DFT results

formula & system & functional & remark & quadrupole coupling C_Q of ¹⁷O [MHz] \\
\hline
amorphous-phase InGaZnO4 & O atom (bonded to 1 In, 1 Ga and 1 Zn at 1.80 to 2.18 Å), quenched structure 1, no defects & HSE06 on r²SCAN geometries & such values missed their lab check; a learned potential made the glass & 4.79 \\